Cd4HgSSe4 [Imm2, no. 44], V_{Cd}^0 (site 2 of 4), supercell size: 30 atoms, reference: pure elements; DFT (LDA) (remark: doubtful: it includes the strain energy of another functional's geometry); formation energy E_f: 3.8 eV
Ta3Mo2Cr3N4 [P4mm], neutral Ta vacancy (site 3 of 3), 48-atom cell, from the pure elements; DFT-PBEsol; formation energy E_f: 3.6 eV
beta-mercury, He_{i}^0, supercell size: 32 atoms, reference: pure elements; DFT (r2SCAN) (remark: doubtful); formation energy E_f: 0.5 eV
cadmium tin arsenide [P-4m2, no. 115], V_{As}^0, supercell size: 32 atoms, reference: pure elements; DFT-PBEsol (remark: doubtful); formation energy E_f: 1.3 eV
intermetallic Sc7Hf2 [P-31m, no. 162], H_{i}^0, Sc-rich limit, 27-atom supercell; hybrid DFT (HSE06) (remark: doubtful: it includes the strain energy of another functional's geometry); formation energy E_f: -0.8 eV
In3SbSe2 [I4/mmm, no. 139], In_{Sb}^0, supercell size: 30 atoms, reference: pure elements; MS-PBEl (remark: doubtful: it includes the strain energy of another functional's geometry); formation energy E_f: 0.4 eV
hafnium tungsten titanium oxide (HfWTi2O8) [C2, no. 5], Hf_{i}^0, supercell size: 36 atoms, reference: pure elements; r²SCAN+D3(BJ); formation energy E_f: -0.3 eV
hafnium zirconium molybdenum nitride (HfZr2MoN4) [P3m1, no. 156], N_{i}^0, supercell size: 32 atoms, reference: pure elements; DFT (r2SCAN); formation energy E_f: 1.8 eV
ordered Ge0.2Si0.8 [I-4m2, no. 119], V_{Si}^0 (site 1 of 5), Si-rich limit, 50-atom supercell; PET-OMat-S (machine-learned potential) (remark: doubtful: a label or description may not fit the structure that was computed); formation energy E_f: 3.1 eV
LaLuCu2O2Se2 [P4mm], neutral O vacancy, 32-atom cell, from the pure elements; r²SCAN+D3(BJ)-ATM; formation energy E_f: 6.7 eV
CeCu2Si2 [I4/mmm], neutral Ce vacancy, 25-atom cell, from the pure elements; DFT-PBEsol; formation energy E_f: 4.5 eV
intermetallic HfPd5Zn [P4/mmm, no. 123], Zn_{Hf}^0, supercell size: 28 atoms, reference: pure elements; PET-MAD-S 1.6 (machine-learned potential); formation energy E_f: 2.4 eV
zirconium tetrafluoride, V_{F}^0 in a sheet, Zr-rich limit, 40-atom supercell; DFT-PBEsol; formation energy E_f: 1.2 eV
Ti2CrCN2 [I4mm, no. 107], V_{Cr}^0, supercell size: 30 atoms, reference: pure elements; r²SCAN+rVV10 (remark: not the ground state; doubtful: it includes the strain energy of another functional's geometry); formation energy E_f: 2.1 eV
Si8C7Ge [Pmm2, no. 25], V_{Si}^0 (site 3 of 6), supercell size: 64 atoms, reference: pure elements; rVV10 (remark: doubtful: it includes the strain energy of another functional's geometry); formation energy E_f: 4.9 eV
MoVS3Se [Pmm2, no. 25], Vac_{V}^0 (next to 2 S and 4 Se), supercell size: 24 atoms, reference: pure elements; HSE06+D3(BJ) (remark: doubtful: it includes the strain energy of another functional's geometry); formation energy E_f: 5.8 eV